Simulation summary

At the DD-PBE0 level, vacant O site in amorphous In–Ga–Sn oxide (In:Ga:Sn = 4:1:1) (sample of 22 electron-trapping sites, Fermi energy at the conduction band edge) (remark: a learned potential made the glass; not checked against measurements) shows a share of sites whose stable charge is +2 of 77 % and a share of sites whose stable charge is 0 of 23 %.